First-principles data

crystal & symmetry & system & functional & remark & result \\
\hline
amorphous InZnO_x (In/Zn = 1/2) & - & O atom (bonded to 3 In and 1 Zn; to 3 In without the defect; 2.84 Å from the defect) at an O vacancy with one H 4.2 Å away (charge -1; as H on metal; the missing O was bonded to 2 In and 2 Zn; the metals nearest to the vacant site are In at 1.6 Å, Zn at 2.0 Å, Zn at 2.5 Å, In at 3.1 Å and Zn at 3.3 Å) & LAK on r2SCAN geometries & such values missed their lab check; a learned potential made the glass; it may ionize in a larger cell; metals trap two of the electrons, and in HSE06 such forms are almost never as stable as charge +1 & C_Q(¹⁷O) -2.20 MHz \\
F-terminated monoclinic HfO$_{2}$(001) (7.6 bridging F/nm²) & - & C atom (bonded to 3 C and Ru; one of 2 alike) of intact adsorbed Ru(EtCp)2, coverage 0.95 per nm² & HSE06 ΔSCF on r2SCAN+rVV10 geometries & its lab check passed, but had no case like this; one of several forms of this termination; the surface is metastable, as it has a lower form & binding energy E$_{b}$ of the carbon 1s level with respect to the vacuum level of the surface without adsorbates (calibrated to one measured line) 290.12 eV \\
gaseous YCl & - & name: yttrium monochloride & G0W0@ωB97X-D3(BJ)//ωB97X-D3(BJ) & not checked against measurements & ionisation energy of occupied level 1, counted from the highest, degenerate levels grouped 6.5 eV; ionisation energy of occupied level 2, counted from the highest, degenerate levels grouped 11.7 eV; ionisation energy of occupied level 3, counted from the highest, degenerate levels grouped 12.4 eV; ionisation energy of occupied level 4, counted from the highest, degenerate levels grouped 24.0 eV; ionisation energy of occupied level 5, counted from the highest, degenerate levels grouped 34.3 eV \\
gaseous ZnEt(OEt) & - & name: ethoxo(ethyl)zinc & binary-encounter-Bethe (BEB) theory on Hartree-Fock orbitals with an ωB97M-V threshold & not checked against measurements & total electron ionization cross section at 10 eV 0.0888 Å² \\
clean GaAs(001)-β2(2×4) & - & reaction Sb2(g) → Sb2* (adsorption of a growth species), 2.55 nm² cell & r2SCAN+rVV10 & not checked against measurements & ΔE$_{ads}$ (negative when energetically favorable) -1.93 eV \\
monoclinic ZrO$_{2}$ & P2$_{1}$/c & nearest-neighbor Si$_{\mathrm{Zr}}$–Al$_{\mathrm{Zr}}$ pair, charge -1, atom: Al with 6 O at 1.86 to 2.00 Å, part of the defect & r2SCAN ΔSCF & such values missed their lab check, which had only other elements & ΔE$_{B}$(Al 2p) relative to Al_Zr (q = -1) -0.20 eV; Al 2p initial-state CLS vs. Al_Zr (q = -1) -0.24 eV; final-state contribution to the Al 2p core-level shift relative to Al on the Zr site in charge state -1 0.04 eV \\
bare MgO(100) & - & surface Mg atom (bonded to 5 O, and to Cl of the adsorbate; 0.1 Å above the adsorbate-free surface's top heavy atom) beside the adsorbed product of the step TiCl4 → TiCl3* + Cl*, coverage 0.71 per nm² & HSE06 ΔSCF on r2SCAN+rVV10 geometries & its lab check passed, but had no case like this; the product may have lower forms & Mg 2p3/2 core-level shift with respect to the substrate line 0.84 eV \\
polar orthorhombic (Pca21) ZrO2 with Ti on 12.5% of the cation sites & - & (001) film at -2% biaxial strain, one quasi-random Zr28Ti4O64 cell, uniform polarization reversal through the tetragonal structure & LDA & the same calculation in r2SCAN+rVV10 missed its lab check; real films switch at far lower fields & intrinsic E$_{c}$ from the steepest slope of the path (forward) 9.1 MV/cm; E$_{c}$ (intrinsic, max. path slope, backward) 11.9 MV/cm \\
diamond-cubic Ge & Fd-3m & N on Ge's site next to Sn on Ge's site, at the measured lattice, charge 0, C3v symmetry, local vibrational mode: the highest of 2 & HSE06 & - & vibrational wavenumber in the harmonic approximation using a cell with 64 sites and a single k point 432 cm^-1 \\
amorphous InZnO_x (In/Zn = 2/1) & - & In atom (bonded to 6 O at 2.09 to 2.26 Å), defect-free, quenched sample 6 & LAK on r2SCAN geometries & such values missed their lab check, which had only other elements; a learned potential made the glass & C_Q(¹¹⁵In) 188 MHz \\
wz-AlN:Zn,Ti with 8.33% Zn and 8.33% Ti as percentages of all cation sites & - & (0001) film at -2% biaxial strain, one quasi-random Al40Zn4Ti4N48 cell, uniform polarization reversal through the layered hexagonal structure & PBEsol & the same calculation in r2SCAN+rVV10 missed its lab check; real films switch at far lower fields & intrinsic E$_{c}$ from the steepest slope of the path (forward) 37.4 MV/cm; E$_{c}$ (intrinsic, max. path slope, backward) 37.1 MV/cm \\
dangling bond of Si3≡Si• type near the Si(001)/SiO$_{2}$ interface & - & 0.7 Å into the Si from interface 2, total charge 0, reaction: Si-H → bare Si + H in a nearby bond & RPBE & one path at one site in one model; the same calculation in HSE06 missed its lab check & forward reaction barrier 2.10 eV \\